r²SCAN predicts that CsKBi2O4 in C2, #5 has an electrons per atom (filled shells, Bi 6p) of 1.6, a band centre from the valence band top (filled shells, Bi 6p) of -2.90 eV, an electrons per atom (filled shells, O 2p) of 5.1 and a band centre from the valence band top (filled shells, O 2p) of -1.87 eV.

r2SCAN+U+rVV10 predicts that RbPbMn2I8 in P-3 has a plasma frequency of 0.52 eV, a rms Fermi velocity of 1.05 ×10⁵ m/s, a resistivity times mean free path of 213 ×10⁻¹⁶ Ω m², a lowest plasma frequency of 0.46 eV, a highest plasma frequency of 0.63 eV and a resistivity times mean free path along best axis of 164 ×10⁻¹⁶ Ω m².

r²SCAN gives SrRhPdSnSb in P4/nmm, #129 a volume of 22.5 Å³ per atom.

r2SCAN+U gives Ba3Fe2MoO9 in P-3m1 an energy of formation of -2.51 eV per atom.

r2SCAN+U+rVV10 predicts that PbMnInBr5 in C2/c, #15 has a field gradient Vzz (Pb) of -15.2 ×10²¹ V/m², a field gradient's asymmetry (Pb) of 0.03, a field gradient Vzz (Mn) of -1.67 ×10²¹ V/m², a field gradient's asymmetry (Mn) of 0.47, a quadrupole coupling size (Mn) of 13.3 MHz and a highest NQR line (Mn) of 3.84 MHz.

r²SCAN gives La2NiGaSi2 in Imm2, #44 a plasma frequency of 2.67 eV, a rms Fermi velocity of 3.47 ×10⁵ m/s, a resistivity times mean free path of 26.0 ×10⁻¹⁶ Ω m², a lowest plasma frequency of 2.22 eV, a highest plasma frequency of 3.10 eV and a resistivity times mean free path along best axis of 20.3 ×10⁻¹⁶ Ω m².

r2SCAN+rVV10 predicts that CaAu4Bi4 in I4/m has a shear modulus of 9.4 GPa, a Young's modulus of 26.6 GPa, a Poisson ratio of 0.42, a density of 11.7 g/cm³, a hydrostatic bulk modulus of 52.4 GPa and a universal anisotropy index of 2.6.

r2SCAN+rVV10 predicts that I-Cu2MoS4 in I-42m has an electron mass (in the ab plane) of 1.1 m_e and an electron mass (along c) of 7.4 m_e.